[HSE06 on r2SCAN geometries] amorphous InGaZnO4 of low density (4.75 g/cm³), O atom (of a hydroxyl; neighbours Ga at 1.88 Å (which has 4 O), In at 2.14 Å (5 O); H at 1.002 Å; 1.0 Å from the defect) at interstitial H (charge -1; as a hydroxyl; nearest metals Ga at 2.4 Å, Zn at 2.7 Å, In at 2.7 Å, In at 2.9 Å and Ga at 2.9 Å) (remark: such values missed their lab check; a learned potential made the glass; it may ionize in a larger cell; metals trap two of the electrons, and in HSE06 such forms are almost never as stable as charge +1): ¹⁷O quadrupole coupling C_Q (eQV_zz/h) = 6.72 MHz, η_Q = 0.28